CsCrAsPTe7 (P1)
functional: HSEsol
remark: doubtful: it includes the strain energy of another functional's geometry
mixing energy relative to CsCrP2Te7 and CsCrAs2Te7 in the C2 structure: 0.878 meV atom⁻¹